Computed values

[HSE06 ΔSCF on r2SCAN+rVV10 geometries] Si(100)-(2×1):F with F–Si–Si–F dimers, surface F atom (bonded to Si of the adsorbate; 0.3 Å above the adsorbate-free surface's top heavy atom) beside reacted SiHCl3 (split into Cl2FHSi (with F from the slab, with no bond to the surface) and Cl (on Si)), coverage 0.85 per nm² (remark: its lab check passed, but had no case like this; other products may be lower): fluorine 1s ionisation energy referred to the adsorbate-free surface's vacuum level after calibration against a single measured line = 692.23 eV
[r2SCAN ΔSCF on r2SCAN+rVV10 geometries] amorphous SiO2 with 4.1 OH per nm², F atom (in a molecule with no bond to the surface; bonded to C; one of 3 alike) of intact adsorbed CF3COOH, coverage 0.69 per nm² (remark: its lab check passed, but had no case like this; one small patch, and a learned potential made the glass; the surface is metastable, as it has a lower form): fluorine 1s ionisation energy referred to the adsorbate-free surface's vacuum level after calibration against a single measured line = 693.79 eV
[RPBE ΔSCF on r2SCAN+rVV10 geometries] pristine Mo(110), F atom (in C4F4; bonded to C, and to Mo of the surface; one of 2 alike) of reacted hexafluorobutadiene (split into C4F4 (on Mo) and 2 × F (on Mo)), coverage 0.89 per nm² (remark: its lab check passed, but had no case like this; other products may be lower): F 1s core-level binding energy (CLBE, Fermi-level reference, aligned to one measured peak) = 685.21 eV
[HSE06 ΔSCF on r2SCAN+rVV10 geometries] fluorinated (-111) facet of m-HfO2 (θ_F = 18.3 nm⁻²), surface F atom (bonded to 2 Hf; 0.5 Å below the adsorbate-free surface's top heavy atom) beside intact adsorbed SiMe3(NMe2), coverage 0.76 per nm² (remark: its lab check passed, but had no case like this; the surface is metastable, as it has a lower form; a bond of the surface opens): fluorine 1s ionisation energy referred to the adsorbate-free surface's vacuum level after calibration against a single measured line = 691.92 eV
[HSE06 ΔSCF on r2SCAN+rVV10 geometries] clean (0001)-oriented α-Al2O3 surface, F atom (bonded to C, and to Al of the surface) of intact adsorbed octafluorocyclobutane, coverage 0.73 per nm² (remark: its lab check passed, but had no case like this; less sure, as electrons probably drifted into a level that the hole pulls down): fluorine 1s ionisation energy referred to the adsorbate-free surface's vacuum level after calibration against a single measured line = 694.97 eV
[PBEsol ΔSCF on r2SCAN+rVV10 geometries] amorphous Si3N4 slab terminated by NH2 (4.3 nm⁻²) and NH (4.3 nm⁻²), F atom (in F3Si; bonded to Si; one of 3 alike) of reacted SiF4 (split into F3Si (on N) and F (on Si)), coverage 0.86 per nm² (remark: its lab check passed, but had no case like this; one small patch, and a learned potential made the glass; the surface is metastable, as it has a lower form; other products may be lower): fluorine 1s ionisation energy referred to the adsorbate-free surface's vacuum level after calibration against a single measured line = 691.12 eV
[HSE06 ΔSCF on r2SCAN+rVV10 geometries] fluorinated (-111) facet of m-ZrO2 (θ_F = 18.0 nm⁻²), surface F atom (bonded to Zr; level with the surface's top heavy atom; one of 3 alike) (remark: its lab check passed, but had no case like this; the surface is metastable, as it has a lower form): vacuum-referenced F 1s core-level binding energy calibrated against one experimental peak = 690.88 eV
[RPBE ΔSCF on r2SCAN+rVV10 geometries] bare Ru(0001), F atom (bonded to S; one of 2 alike) of intact adsorbed SF4, coverage 0.99 per nm² (remark: its lab check passed, but had no case like this; at best metastable, as a reacted form is lower): F 1s core-level binding energy (CLBE, Fermi-level reference, aligned to one measured peak) = 684.41 eV